First-principles data

| Formula | Symmetry | System | Method | Remark | Result |
|---|---|---|---|---|---|
| ZrPt$_3$B | Pm-3m | - | DFT (PBEsol) | - | mean atomic volume 15.2 Å^3/atom |
| ordered Mg$_{0.5}$Zn$_{0.5}$O | R3m | (0001) in-plane biaxial strain of -2% | rigid-ion Morse (force field) | - | elastic strain energy 7.154 meV/atom; half-trace of the in-plane stress tensor (compression negative) -4.918 GPa |
| Sr$_4$CdHgAs$_4$ | Cm | (001) in-plane biaxial strain of +1% | hybrid DFT (HSE06) | without LO-TO splitting | highest optical phonon frequency at Γ 173 cm⁻¹ |
| BaSrAl$_2$Ga$_2$O$_8$ | P-3 | - | DFT (PBEsol) | - | formation energy -2.68 eV atom⁻¹ |
| SrMgAgSi$_2$ | I-4m2 | - | PET-OMat-S (machine-learned potential) | - | formation energy -0.35 eV atom⁻¹ |
| ZrTiPt$_2$Si$_2$ | P-4m2 | (100) in-plane biaxial strain of -1.6% | DFT (r2SCAN) | doubtful | one-third of the trace of the high-frequency dielectric tensor 15.68; static refractive index n(0) averaged over directions 3.960 |
| Rb$_2$MgCdF$_6$ | Fm-3m | (001) in-plane biaxial strain of +2.25% | DFT (r2SCAN) | - | mass per unit volume 4.502 g/cm^3; average nearest-neighbor distance 2.230 Å; smallest first-neighbour distance of fluorine 1.975 Å; distance from fluorine to the furthest atom in its first coordination sphere 2.276 Å; perpendicular strain ε$_⊥$ along the (001) normal -1.325 % |
| LiHg$_2$BSe$_4$ | I-4 | - | DFT (PBEsol) | - | electron effective mass 0.12 m_e |
| Sr$_2$Li$_2$CoO$_2$S$_2$ | I4/mmm | uniaxial strain ε = +0.75% along [001] | DFT (PBEsol) | - | net magnetic moment μ 0.21 μB per atom |
| Hf$_2$ZrWN$_4$ | Pmm2 | - | DFT (r2SCAN) | - | mean atomic volume 11.2 Å^3/atom |
| In$_3$Ga$_2$P$_3$Bi$_2$ | R3m | - | DFT (LDA) | doubtful: it includes the strain energy of another functional's geometry | formation energy -0.06 eV atom⁻¹ |
| InGa2Al3Sb6 | P3m1 | -2% biaxial strain in the (11-20) plane | DFT (PBEsol) | doubtful: the gap is so narrow that the bands may be crossed or inverted | calculated E$_{gap}$ 0.02 eV |